DFT results

tetragonal Ta2CuAl5 [P4/mmm] by r2SCAN meta-GGA => density of states within about 0.2 eV of the Fermi energy 0.481 states/eV per atom